Compound & Space group & System & Theory & Result \\
\hline
HfMg & P4/nmm & on the lattice of HfCd & AM05 & mean density of states in a window of roughly ±0.2 eV centred on E_F 0.621 states/eV per atom \\
tetragonal Ti5MoCo4 & P4/mmm & biaxially strained by +0.75% in the (110) plane & DFT-HSE06 & mean density of states in a window of roughly ±0.2 eV centred on E_F 0.674 states/eV per atom; strain energy 1.275 meV per atom; ⟨σ_∥⟩ (tension positive) 2.012 GPa \\
RhCuGa2 & I-4m2 & - & SCAN+rVV10 & mean density of states in a window of roughly ±0.2 eV centred on E_F 0.228 states/eV per atom; average electron speed at the Fermi level 8.277 10⁵ m/s \\
tetragonal NbCdGa2 & P4/mmm & cell parameters taken from HfCdGa2 & DFT-r2SCAN & mean density of states in a window of roughly ±0.2 eV centred on E_F 0.571 states/eV per atom; average electron speed at the Fermi level 4.769 10⁵ m/s \\
VSe2 & R-3m & - & rVV10 & mean density of states in a window of roughly ±0.2 eV centred on E_F 0.518 states/eV per atom; average electron speed at the Fermi level 3.002 10⁵ m/s; spin polarization around the Fermi energy 2.16 %; maximum spin magnetic moment on a single atom 0.807 μ_B \\
hexagonal CaIrAs & P-6m2 & - & rMS-RPBEl & mean density of states in a window of roughly ±0.2 eV centred on E_F 0.592 states/eV per atom; average electron speed at the Fermi level 5.355 10⁵ m/s \\
rhombohedral Zr2ZnGa3 & R-3m & - & HSE12s+SOC & mean density of states in a window of roughly ±0.2 eV centred on E_F 0.423 states/eV per atom \\
tetragonal CaLaRu2Sn2 & P4mm & biaxially strained by +3% in the (001) plane & mBEEF & mean density of states in a window of roughly ±0.2 eV centred on E_F 0.548 states/eV per atom; strain energy 22.26 meV per atom; ⟨σ_∥⟩ (tension positive) 5.051 GPa \\